Calculated properties

With r2SCAN, we obtain for monoclinic Cr6C5 [C2/m] a formation energy of 0.07 eV per atom.